{"compound": "Pb1 Sb2 Te4", "system": "two-dimensional structure", "method": "HSE", "electron affinity [eV]": 4.18}
{"compound": "monoclinic Ge1 Ni3 Pd3 Si2", "space_group": "No. 6", "system": "+3% uniaxial strain along [100]", "method": "GGA-PBEsol", "volume [Å³/atom]": 12.8}